Calculated properties

compound; case; theory; remark; Q_Bader of O (final state, incl. core-hole charge) [e]
monoclinic HfO2(001) after amination, with bridge-bonded NH2 at 3.8 nm⁻² and bridge-bonded OH at 3.8 nm⁻²; "surface O atom (bonded to 2 Hf, and to Mo of the adsorbate; 0.1 Å below the adsorbate-free surface's top heavy atom) beside intact adsorbed MoF6, at a coverage of 0.95/nm²"; r2SCAN on r2SCAN+rVV10 geometries; "the surface is metastable, as it has a lower form; at best metastable, as a reacted form is lower; less sure, as electrons probably drifted into a level that the hole pulls down"; -0.74